First-principles data

monoclinic zirconia in P2_1/c, complex formed by La replacing Zr and La replacing Zr, charge -1, spin 1/2, about C1 symmetry, nucleus: O with 3 Zr at 2.06 to 2.15 Å, 2.56 Å from the atom with the most spin / PBEsol on HSE06 geometries (remark: this charge is never the stable one) / isotropic ¹⁷O HFCC: -9.75 MHz / anisotropic ¹⁷O hyperfine coupling constant b (A∥ = a + 2b): -15.1 MHz / net unpaired spin inside the atomic Voronoi polyhedron: 0.097 electrons
beta-gallium oxide in C2/m, Se replacing O, charge +1, spin 1/2, on the O site with 3 Ga at a mean 1.91 Å, about C1 symmetry, nucleus: O with 3 Ga at 1.88 to 2.03 Å, 2.56 Å from the atom with the most spin / DD-PBE0 on HSE06 geometries (remark: this charge is never the stable one) / isotropic ¹⁷O HFCC: -80.4 MHz / anisotropic ¹⁷O hyperfine coupling constant b (A∥ = a + 2b): -35.2 MHz / ¹⁷O CQ: 3.94 MHz / net unpaired spin inside the atomic Voronoi polyhedron: 0.214 electrons
ordered Hf0.5Zr0.5O2 in Pc, complex formed by La replacing Zr and W replacing Hf, polar orthorhombic phase, Hf and Zr in alternate (001) planes, charge 0, spin 1/2, about C1 symmetry, nucleus: O with 1 W at 2.09 Å, 2 Zr at 2.15 to 2.37 Å and 1 Hf at 2.22 Å, 2.09 Å from the atom with the most spin / DD-PBE0 on HSE06 geometries / isotropic ¹⁷O HFCC: 0.07 MHz / anisotropic ¹⁷O hyperfine coupling constant b (A∥ = a + 2b): -4.81 MHz / ¹⁷O CQ: -2.17 MHz / net unpaired spin inside the atomic Voronoi polyhedron: 0.040 electrons
rutile TiO2 in P42/mnm, Os on Ti's site, charge -1, spin 1/2, about C2h symmetry, nucleus: O with 3 Ti at 1.92 to 2.03 Å, 4.09 Å from the atom with the most spin, mean of 4 alike / PBEsol on HSE06 geometries / isotropic ¹⁷O HFCC: -0.22 MHz / anisotropic ¹⁷O hyperfine coupling constant b (A∥ = a + 2b): -0.28 MHz / net unpaired spin inside the atomic Voronoi polyhedron: 0.001 electrons
alpha-alumina in R-3c, Ru replacing Al, charge +2, spin 3/2, about C3 symmetry, nucleus: O with 4 Al at 1.85 to 2.00 Å, 3.48 Å from the atom with the most spin, mean of 3 alike / DFT-HSE06 / isotropic ¹⁷O HFCC: -0.69 MHz / anisotropic ¹⁷O hyperfine coupling constant b (A∥ = a + 2b): -0.57 MHz / ¹⁷O CQ: 2.28 MHz / EFG asymmetry parameter η: 0.52 / net unpaired spin inside the atomic Voronoi polyhedron: 0.005 electrons / integrated p spin density inside the atomic PAW sphere: 0.005 electrons
C-type yttrium oxide, Bi replacing Y, charge -1, spin 1/2, on the Y site with 6 O at a mean 2.28 Å, about C3 symmetry, nucleus: O with 4 Y at 2.25 to 2.33 Å, 4.44 Å from the atom with the most spin, mean of 3 alike / DFT-HSE06 (remark: this charge is never the stable one) / isotropic ¹⁷O HFCC: -0.85 MHz / anisotropic ¹⁷O hyperfine coupling constant b (A∥ = a + 2b): -0.24 MHz / ¹⁷O CQ: -0.80 MHz / EFG asymmetry parameter η: 0.47 / net unpaired spin inside the atomic Voronoi polyhedron: 0.002 electrons / integrated p spin density inside the atomic PAW sphere: 0.001 electrons
α-quartz germanium dioxide, complex formed by N replacing O and N replacing O, charge -1, spin 1/2, about C1 symmetry, nucleus: O with 2 Ge at 1.72 to 1.79 Å, 5.78 Å from the atom with the most spin / DFT-HSE06 (remark: this charge is never the stable one) / isotropic ¹⁷O HFCC: -6.65 MHz / anisotropic ¹⁷O hyperfine coupling constant b (A∥ = a + 2b): -0.87 MHz / ¹⁷O CQ: -8.02 MHz / EFG asymmetry parameter η: 0.46 / net unpaired spin inside the atomic Voronoi polyhedron: 0.005 electrons / s contribution to the site's PAW-sphere spin magnetisation: 0.001 electrons
α-quartz silica in P3_221, complex formed by S replacing O and Zr replacing Si, charge -1, spin 1/2, about C1 symmetry, nucleus: O with 2 Si at 1.62 Å, 3.3 Å from the atom with the most spin / r2SCAN on HSE06 geometries (remark: in a test radical the isotropic part was over 25% off the all-electron value) / isotropic ¹⁷O HFCC: -13.2 MHz / anisotropic ¹⁷O hyperfine coupling constant b (A∥ = a + 2b): -0.69 MHz